Calculated properties

At the PBEsol level, KFeSe$_2$ (C2/c) (biaxial ε$_∥$ = +1.5%, (001) plane) shows a magnetization M of 0.00 μB/atom. At the r2SCAN level, L12 TiPt$_3$ (remark: doubtful) shows an electronic DOS in a window of about ±0.2 eV centered on the Fermi energy of 0.385 states/eV per atom. According to HSE06, Na$_8$SF$_6$ (R$\bar{3}$) has a calculated minimum direct band gap of 4.260 eV. At the PBEsol level, C-type lutetium disilicate shows a bulk modulus K of 154 GPa. At the LDA level, In$_5$Sn$_3$ (P4/mmm) shows a calculated band gap of 0.00 eV. At the r2SCAN level, Rh7Sn3 (C2/m) shows an electronic DOS in a window of about ±0.2 eV centered on the Fermi energy of 0.592 states/eV per atom. According to PBEsol, Ca$_2$Pd$_3$AgGa$_4$ (P$\bar{4}$m2) (biaxial ε$_∥$ = +1%, (001) plane) has a volume of 18.8 Å³/atom. At the r2SCAN level, Pb$_2$Hg$_2$SSe$_3$ (P3m1) shows a m$_e$* of 0.22 m0. At the optPBE-vdW level, InSb4Te7 (P-3m1) shows an E$_{form}$ of -0.15 eV/atom. According to PBEsol, MnPt3Ni12 (P4/mmm) has a volume of 11.5 Å³/atom. At the LDA (VWN) level, Fe2ZnSi (P4/mmm) (+4.5% uniaxial strain along [001]) shows an electronic DOS in a window of about ±0.2 eV centered on the Fermi energy of 1.011 states/eV per atom, a ⟨v$_F$⟩ of 2.657 10⁵ m/s, a spin polarization near the Fermi level of -57.92 % and a maximum atom-resolved spin moment of 0.710 Bohr magnetons. According to PET-OMat-S (machine-learned potential), NpAlGa (P6/mmm) (biaxial ε$_∥$ = +2.4%, (0001) plane) has a volume of 19.6 Å³/atom. At the r2SCANh level, perfluoromethane (CF$_4$) (Cmc2$_1$) shows a calculated band gap of 11.42 eV. According to PET-MAD-S 1.6 (machine-learned potential), WGeO4 (Pnna) (+1% biaxial strain in the (001) plane) has a strain energy E$_s$ of 1.367 meV/atom and an average in-plane stress (σ$_{xx}$ + σ$_{yy}$)/2 (tensile > 0) of 1.671 GPa. According to LDA, Al$_5$As$_4$Sb (Imm2) (biaxial ε$_∥$ = +2.4%, (001) plane) has a calculated minimum direct band gap of 0.851 eV. At the rVV10 level, C$_{10}$H$_{10}$Cl$_4$N$_2$Pt (C2/m) (remark: without LO-TO splitting) shows a highest-frequency Γ mode without LO–TO splitting of 3151 1/cm. At the PBEsol level, V3NbMn4 (Pmmm) shows a volume of 12.1 Å³/atom. At the PBEsol level, Nb$_3$Mo$_2$Cu (P4/mmm) shows an electronic DOS in a window of about ±0.2 eV centered on the Fermi energy of 0.836 states/eV per atom, a G$_H$ of 67.02 GPa, a Hill Young's modulus E$_H$ of 181.7 GPa, an elastic stiffness coefficient c$_{11}$ of 340.6 GPa, an elastic stiffness coefficient c$_{12}$ of 165.6 GPa and an elastic stiffness coefficient c$_{13}$ of 142.2 GPa. According to rVV10, La$_2$SiBr$_2$ (R$\bar{3}$m) has an E$_{form}$ of -1.58 eV/atom. According to r2SCAN, TaV$_2$Si$_6$ (C222) ((001)-plane biaxial strain: +3%, cell clamped out of plane) has a ⟨d$_{NN}$⟩ of 2.511 Å, a shortest bond length from Ta to its first coordination sphere of 2.612 Å and a maximum first-shell Ta–neighbour separation r$_{max}$ of 2.790 Å. According to v2-sregTM, FeMn$_3$Ni$_3$ (R3m) has an electronic DOS in a window of about ±0.2 eV centered on the Fermi energy of 1.509 states/eV per atom. At the HSE06 level, FeCo3Ni3 (P63/m) (-1.2% biaxial strain in the (0001) plane) shows a magnetization M of 1.47 μB/atom. According to SevenNet-0 (machine-learned potential), TiTa$_2$W$_6$ (P$\bar{3}$1m) (remark: without LO-TO splitting) has a highest-frequency Γ mode without LO–TO splitting of 228 1/cm. At the MACE-MPA-0 (machine-learned potential) level, MnPt$_7$ (I4/mmm) shows a lowest ω$_{opt}$(Γ) (< 0 if imaginary) of 72.55 1/cm. At the PBEsol level, Cr$_2$In$_2$C (P6$_3$/mmc) (in the unit cell of Mo$_2$In$_2$C) shows an electronic DOS in a window of about ±0.2 eV centered on the Fermi energy of 0.878 states/eV per atom, a spin polarization near the Fermi level of 9.14 % and a maximum atom-resolved spin moment of 1.058 Bohr magnetons. At the PBEsol+SOC level, Mn$_2$FePt$_9$ (P$\bar{3}$m1) shows a calculated band gap of 0.00 eV. According to MACE-MPA-0+D3(BJ) (machine-learned potential), beta-quartz silicon(IV) oxide has a relative energy vs. the I41/amd polymorph of -46.13 meV/atom. At the r2SCAN+rVV10 level, Rh$_2$Pd$_3$ (R$\bar{3}$m) (at 4 gigapascals) shows a calculated band gap of 0.00 eV. According to PET-OMat-S (machine-learned potential), Cd3HgTe4 (Pc) has a configurational energy (I$\bar{4}$2m ordering taken as zero) of -0.425 meV/atom. According to GAM, Ti$_4$Ru$_2$Fe$_4$Ir$_2$Zn$_3$Ga (Fmm2) (remark: doubtful) has a magnetization M of 0.40 μB/atom. At the r2SCAN+D3(BJ) level, V$_2$Sn$_2$S$_3$Se$_5$ (P3m1) (ISPIN = 1) shows an electronic DOS in a window of about ±0.4 eV centered on the Fermi energy of 0.551 states/eV per atom. According to HSE06, FeSi (Pm-3m) (+0.5% biaxial strain in the (111) plane) has a volume of 10.0 Å³/atom.